Simulation summary

Within PBEsol, ordered Mg<sub>0.5</sub>Hg<sub>0.5</sub>O (R-3m, #166) is found to have a long-wavelength refractive index (mean over directions) of 2.301.